Calculated properties

r²SCAN predicts that Rb2NpO4 in I4/mmm has a volume per atom of 18.6 Å³/atom.